Computed values

| Crystal | Space group | System | Method | Calculated VBM–CBM gap [eV] | observed |
|---|---|---|---|---|---|
| delafossite CuInO2 | - | (11-20) surface, slab thickness = 6.7 Å | HSE06+D3(BJ) | 1.44 | - |
| Ga3PAs2 | Imm2 | (100) surface, 7.9 Å film | DFT (PBE) | 1.11 | - |
| CuInTe2 | I-42d | (110) surface, 6.5 Å film | DFT (PBEsol) | 0.23 | bulk CuInTe2 (chalcopyrite, I-42d): band gap 0.96 eV (300 K) |
| CdHfCl6 | R3, No. 146 | two-dimensional (2D) nanosheet, 2 monolayers | DFT (PBE) | 3.69 | - |